Computed values

| Compound | Space group | Theory | Result |
|---|---|---|---|
| Mn3Se4 | Cmmm | r²SCAN | mass per unit volume 5.37 g/cc; energy above the convex hull of competing phases 27 meV atom⁻¹; energy of cohesion 3.63 eV/atom; DOS(EF) 0.30 per eV per atom |
| UNi2O6 | P312 | r²SCAN+rVV10 | mass per unit volume 7.90 g/cc; energy of cohesion 5.68 eV/atom |
| SrCaSi2N4 | Pc | r²SCAN | mass per unit volume 3.95 g/cc; energy of cohesion 5.42 eV/atom |
| NaPb3Se4 | Pm-3m | r²SCAN | mass per unit volume 7.23 g/cc; energy above the convex hull of competing phases 38 meV atom⁻¹; energy of cohesion 3.17 eV/atom; DOS(EF) 0.53 per eV per atom |
| RhNiCo4 | P21/m | r²SCAN | mass per unit volume 9.74 g/cc; energy above the convex hull of competing phases 13 meV atom⁻¹; energy of cohesion 4.84 eV/atom; DOS(EF) 0.64 per eV per atom |
| CoSb2O3Br2 | P-1 | r²SCAN+U+rVV10 | mass per unit volume 5.22 g/cc; energy above the convex hull of competing phases -36 meV atom⁻¹ |
| tetradymite-type Sb2Te2Se | - | GGA-PBE | mass per unit volume 5.82 g/cc; energy above the convex hull of competing phases -11 meV atom⁻¹; energy of cohesion 2.76 eV/atom |
| SrHf(BO3)2 | R-3 | r²SCAN | mass per unit volume 5.25 g/cc; energy above the convex hull of competing phases -14 meV atom⁻¹; energy of cohesion 6.96 eV/atom |
| FeLi2KO4 | I-42m | GGA-PBE | mass per unit volume 2.79 g/cc; energy of cohesion 4.25 eV/atom |
| SnAuEr | P63mc | GGA-PBE | mass per unit volume 11.36 g/cc; energy above the convex hull of competing phases 51 meV atom⁻¹; DOS(EF) 0.14 per eV per atom |
| Tm2YbMg | Fm-3m | GGA-PBE | mass per unit volume 7.79 g/cc; energy above the convex hull of competing phases 57 meV atom⁻¹; DOS(EF) 0.81 per eV per atom |
| cesium cadmium phosphate | P-3 | r²SCAN | mass per unit volume 4.41 g/cc; energy of cohesion 4.54 eV/atom |